[DFT-PBEsol] intermetallic MoNi3Zn2 (#123) (remark: without LO-TO splitting): highest zone-center phonon = 267 cm-1
[DFT-HSE06] anti-NiAs-type NbN, ε = +1.6% along [0001], all other strain components zero: density of states within about 0.2 eV of the Fermi level = 0.126 states/eV per atom, energy relative to the unstrained cell = 5.691 meV/atom, uniaxial stress, positive in tension = 10.97 GPa